aluminum nitride (AlN), H–Mg defect pair (H(i)–Mg(Al)), charge 0, Cs symmetry, atom: the defect's H, with 1 N as neighbours
functional: r2SCAN
d(H···N) to the closest acceptor that N–H points towards: 2.17 Å
D···A distance (N–H···N, nearest acceptor faced by the bond): 2.9 Å
N-H···N angle to the nearest acceptor that the N-H bond points toward: 126 degrees